Simulation summary

Crystal & Symmetry & Method & Remark & Net magnetic moment [μB per atom] \\
\hline
ErCuSb2 & P4/nmm & r²SCAN & 4f moments left out & 0.00 \\